DFT results

rev-vdW-DF2 predicts that the reaction Pt(Cp)* → Pt(cyclo[CCHCHCHCH])* + H* on Si-terminated PtSi(011) (axes b < a < c) (remark: the barrier may be too low, as DFT didn't follow the whole path) has a breaking C-H bond distance at the TS of 1.58 angstrom, a transition-state imaginary-mode wavenumber with immobile slab atoms, sign dropped of 867 cm^-1, a net atomic Bader charges summed over the adsorbate in the transition state of -1.36 e and a ΔE_ZPE‡ for the forward reaction of -0.15 eV.
transition-state theory on rev-vdW-DF2//r2SCAN+rVV10 gives the etch step (*Si)SiH3 + *Si-H → *Si-*Si + SiH4(g), where the two that stay were already bonded before the step (SiH4 leaving, with a neighbour's H; once the site has reacted with 2 H2) on Si(100)-(2×1), with one H on each dimer atom (1.18 nm² cell) (remark: r2SCAN+rVV10 missed its lab check on barriers; a lower path may exist) a base-10 logarithm of the rate constant over the barrier, in s⁻¹, at 25 °C of -18.1, a base-10 logarithm of the rate constant over the barrier, in s⁻¹, at 250 °C of -4.6 and a base-10 logarithm of the rate constant over the barrier, in s⁻¹, at 600 °C of 2.7.
r2SCAN-D4//ωB97X-D3(BJ) gives cleavage of the SiF(OH)2–OH bond in gas-phase SiF(OH)3 (remark: not checked against measurements) a BDE(0 K) of 5.63 eV.
r2SCAN+rVV10 on rev-vdW-DF2 geometries predicts that an ordered monolayer of the alcohol C8H18O (R-OH → RO* + ½ H2, R = octyl) on clean tungsten (110) surface (3.54 molecules per square nanometre, with 1 in the computational cell) (remark: this kind of calculation missed its lab check; such changes were mostly too negative) has a work function change upon coating of -2.01 eV.
r2SCAN+rVV10 predicts that Ru(0001)-(2×2)-O (0.25 ML, hcp sites) after adsorption of 23.8 F/nm² (1.01 nm² supercell) (remark: a rebuilt layer, which a real surface needn't reach; this method missed its lab check on level shifts) has a φ of 7.57 eV and a modification-induced work function change, ΔΦ of 2.28 eV.
r2SCAN on HSE06 geometries gives a La substitutional on Hf (La_Hf) in monoclinic HfO2 (charge 0, spin 1/2, about C1 symmetry, nucleus: Hf with 7 O at 2.00 to 2.30 Å, 2.1 Å from the atom with the most spin) an atomic spin population (Voronoi partitioning) of -0.012 electrons.
hybrid DFT (HSE06) predicts that O vacancy with 2 added H atoms near the amorphous HfO2/amorphous In2O3 interface (1.0 Å from interface 1 on the amorphous HfO2 side) (remark: one site in one model; a lower structure may be missing; the passivant doesn't stay bonded at the defect; not checked against measurements) has an energy gained by binding 2 separate interstitial H atoms from 5.4 Å into a-HfO2 (positive if bound), EF at the top of the a-In2O3 valence band of 0.00 eV, an interstitial-H binding energy (positive if bound) relative to 2 separate H_i 5.4 Å into amorphous HfO2, Fermi energy at the a-In2O3 gap center of 0.00 eV and a binding energy (positive if bound) relative to 2 separate atoms of interstitial H 5.4 Å into the amorphous HfO2, Fermi level at the CBM of amorphous In2O3 of 0.00 eV.
transition-state theory with Eckart tunneling on r2SCAN-D4//ωB97X-D3(BJ) gives the gas-phase reaction MoOF4 + SiH(NH2)3 → MoH(OSi(NH2)3)F4 (second reactant: a molecular model of a hydride on nitride; surface modeled: silicon nitride) (remark: not checked against measurements; another of the model's groups binds in the highest saddle, which may lie too low) a log10 of the bimolecular rate constant in cm³/(molecule·s) at 100 °C (high-pressure limit) of -23.1, a log10 of the bimolecular rate constant in cm³/(molecule·s) at 200 °C (high-pressure limit) of -21.6, a log10 of the bimolecular rate constant in cm³/(molecule·s) at 300 °C (high-pressure limit) of -20.6 and a log10 of the bimolecular rate constant in cm³/(molecule·s) at 400 °C (high-pressure limit) of -19.9.